Compound	Space group	System	Functional	Remark	Result
GaAl2BAs4	No. 6	Si substituting for B (SiB), substitution level 1/4	PBEsol	doubtful	net spin moment of the cell 0.272 μB; largest spin moment on one atom 0.029 μB
cubic perovskite RbCaF3	-	neutral F vacancy defect (VF), calculated in a cell of 40 atoms	r2SCAN	-	mean outward shift of the defect site's first shell of neighbours -0.011 Å; largest shift of a host atom 0.118 Å